Calculated properties

Cs8Sb2Se (Immm) by r2SCAN+rVV10 → electric field gradient V_zz at Sb -5.29 ×10²¹ V/m², asymmetry parameter η of the Sb EFG tensor 0.63, absolute value of the nuclear quadrupole coupling constant of antimony 69.5 MHz, highest nuclear quadrupole resonance frequency of antimony 19.6 MHz, electric field gradient V_zz at Se 6.48 ×10²¹ V/m², asymmetry parameter η of the Se EFG tensor 0.05